Calculated properties

Task: estimate the rev-vdW-DF2 result for CO2(ads) → CO(ads) + O(ads) on Rh(111) at an O precoverage of 9.9 nm⁻² (cell cross-section 1.01 nm^2) (remark: the layer rearranges into a higher form than its reference, and a lower one may exist; the search may have missed a lower arrangement of the layer).
Answer: oxygen-carbon distance in the activated complex (bond being broken) 1.92 Å, imaginary frequency of the transition state (magnitude, rigid slab) 344 cm^-1, q_Bader(ads) at the TS -0.60 e and ZPE(TS) − ZPE(reactant state) -0.06 eV

Q: What does rev-vdW-DF2 give for CFO* dissociation to CF* + O* at the (111) surface of iridium?
A: The oxygen-carbon distance in the activated complex (bond being broken) is 1.90 Å, the imaginary frequency of the transition state (magnitude, rigid slab) is 519 cm^-1, the q_Bader(ads) at the TS is -0.79 e and the ZPE(TS) − ZPE(reactant state) is -0.07 eV.

Q: What does rev-vdW-DF2 give for the reaction CO2* → CO* + O* on Si-terminated NbSi2(10-12)?
A: The oxygen-carbon distance in the activated complex (bond being broken) is 1.84 Å, the imaginary frequency of the transition state (magnitude, rigid slab) is 262 cm^-1, the q_Bader(ads) at the TS is -2.01 e and the ZPE(TS) − ZPE(reactant state) is -0.05 eV.

Q: What does rev-vdW-DF2 give for cyclo[CH(O)CHCHCHCHCH](ad) → C6H6(ad) + O(ad) on molybdenum (111)?
A: The oxygen-carbon distance in the activated complex (bond being broken) is 1.64 Å, the imaginary frequency of the transition state (magnitude, rigid slab) is 154 cm^-1, the q_Bader(ads) at the TS is -1.71 e and the ZPE(TS) − ZPE(reactant state) is -0.02 eV.

Task: estimate the rev-vdW-DF2 result for HCOO* dissociation to HCO* + O* at the (0001) surface of cobalt.
Answer: oxygen-carbon distance in the activated complex (bond being broken) 1.80 Å, imaginary frequency of the transition state (magnitude, rigid slab) 336 cm^-1, q_Bader(ads) at the TS -1.08 e and ZPE(TS) − ZPE(reactant state) -0.07 eV

Q: What does rev-vdW-DF2 give for HCOOH* dissociation to CHOH* + O* at the (10-15) surface of ruthenium?
A: The oxygen-carbon distance in the activated complex (bond being broken) is 1.87 Å, the imaginary frequency of the transition state (magnitude, rigid slab) is 390 cm^-1, the q_Bader(ads) at the TS is -0.71 e and the ZPE(TS) − ZPE(reactant state) is -0.04 eV.

Task: estimate the rev-vdW-DF2 result for the reaction CO2* → CO* + O* on Si-terminated TaSi2(10-12).
Answer: oxygen-carbon distance in the activated complex (bond being broken) 1.89 Å, imaginary frequency of the transition state (magnitude, rigid slab) 207 cm^-1, q_Bader(ads) at the TS -1.52 e and ZPE(TS) − ZPE(reactant state) -0.06 eV

Task: estimate the rev-vdW-DF2 result for the reaction CO2* → CO* + O* on Si-terminated Mo5Si3(110).
Answer: oxygen-carbon distance in the activated complex (bond being broken) 2.96 Å, imaginary frequency of the transition state (magnitude, rigid slab) 68 cm^-1, q_Bader(ads) at the TS -1.52 e and ZPE(TS) − ZPE(reactant state) -0.06 eV